Formula; Space group; System; Theory; Result
WMo2Se6; P-6m2; (0001) plane strained biaxially by +1.5%; HSE06+D3; "computed direct gap Eg,dir 1.624 eV; harmonic average of the effective mass of holes over crystal directions 0.938 mₑ; energy relative to the unstrained structure 6.493 meV atom⁻¹; mean in-plane normal stress in the tension-positive convention 3.366 GPa"
C18H10Cl2; P-1; -; HISS; "computed direct gap Eg,dir 1.957 eV; harmonic average of the effective mass of holes over crystal directions 3.305 mₑ"
Tl2NbO3F; I4mm; -0.5% uniaxial strain along [100]; PBEsol; computed direct gap Eg,dir 2.394 eV
C24H14N2O2Se2; P21/c; -; HSE06+D3; computed direct gap Eg,dir 1.638 eV